When the tetragonal Y₂IrAgC(001) surface (P4/mmm, #123) (Y₂C termination above IrAg) is calculated with DFT (r2SCAN), the WF is 3.34 eV.
When an Y vacancy in tetragonal YOF is calculated with r²SCAN with HSE06 band edges, the unpaired-spin count for q = -3 is 0.00.
When the orthorhombic BaAu₂Al(100) surface (Pnma, #62) (Au termination above Au and Ba) is calculated with DFT (r2SCAN), the outward displacement of the outermost Au atoms relative to the slab centre is -0.21 Å.
When a Mg dopant on an In site in cubic In₃GaO₆ (Ia3̄, #206) is calculated with hybrid DFT (HSE06), the (1-/1+) CTL above the VBM is 1.08 eV and the (1-/1+) CTL below the CBM is 1.67 eV.
We ran r²SCAN+U on the (01-12) surface of NiPdO3 (R-3) (ending in 2 O over Ni) and found that its surface energy σ is 1.47 J/m².
We ran r²SCAN+rVV10 on triclinic Ba(O₂)F₃ (P1̄, #2) and found that its exfoliation energy is 11.6 meV/Å^2, its E_exf per atom is 25 meV per atom, its monolayer ionization energy is 7.20 eV and its monolayer EA is 5.81 eV.
We ran r²SCAN+rVV10 on the monoclinic InSb₂S₄Cl(001) surface (C2/m, #12) (S termination above In and, on the other side, SbS termination above S) and found that its mean specific surface energy is 0.34 J/m² and its directionally averaged mean tensile surface stress f is 0.6 N/m.
When F on Se's site in MgZnSe2 (R3m) (site 3a at 0 0 0.62, in the growth that favours it most) is calculated with r²SCAN+rVV10 with HSE06 band edges (remark: further charges may be stable), the ΔE_f(q = +1) with the Fermi energy at the VBM is -0.41 eV, the ΔE_f(q = 0) with the Fermi energy at the VBM is 2.12 eV and the ΔE_f(q = -1) with the Fermi energy at the VBM is 4.48 eV.
We ran r²SCAN with HSE06 band edges on a Br dopant on a S site in cubic Na₂S (under the most favorable growth conditions for the defect) and found that its ΔE_f(q = +1) with the Fermi energy at the VBM is -2.49 eV and its ΔE_f(q = 0) with the Fermi energy at the VBM is 0.93 eV.
We ran DD-RSH-CAM on a H interstitial defect in monoclinic Mg₂HgSe₃ (Cc, #9) and found that its (1-/1+) CTL above the VBM is 2.30 eV and its (1-/1+) CTL below the CBM is 0.53 eV.
When interstitial Y in YF3 (P63/m) is calculated with r²SCAN with HSE06 band edges, the PL FWHM (300 K, hole capture, initial charge +2) is 0.88 eV.
We ran DFT (r2SCAN) on a self-trapped hole in TiSnO4 (Cm) and found that its polaron self-trapping energy is 0.37 eV, its level position above the VBM is 1.53 eV and its lattice distortion energy is 1.16 eV.